At the r²SCAN level, the (010) surface of CaPdIn2 [Cmcm] shows a surface energy of 0.76 J/m2.
At the r²SCAN level, Tm2CdIn5(100) surface [No. 123] shows a surface energy of 0.90 J/m2.
According to r²SCAN, the (310) surface of Sc3NbO [Pm-3m] has a surface energy of 1.52 J/m2.
According to r2SCAN+rVV10, the (40-1) surface of Sb4Te3Se3 [Cm] has a surface energy of 0.31 J/m2.
At the r²SCAN level, Nb4V2Si5(010) surface [No. 72] shows a surface energy of 2.15 J/m2.
According to r²SCAN, Dy2Ni3Ga5(110) surface [No. 72] has a surface energy of 1.65 J/m2.
At the r2SCAN+rVV10 level, Zr2CuSi4(041) surface [No. 63] shows a surface energy of 1.97 J/m2.
At the r²SCAN level, the (11-20) surface of Fe5Co4Ge [R-3m] shows a surface energy of 2.44 J/m2.
According to r²SCAN, the (001) surface of Ca2MgPd2 [Immm] has a surface energy of 0.79 J/m2.
At the r²SCAN level, Mn3Fe13(120) surface [No. 38] shows a surface energy of 2.23 J/m2.
According to r2SCAN+rVV10, SbAs3Te6(10-1) surface [No. 11] has a surface energy of 0.27 J/m2.
At the r²SCAN level, Fe2CoPt4Cu(103) surface [No. 99] shows a surface energy of 1.94 J/m2.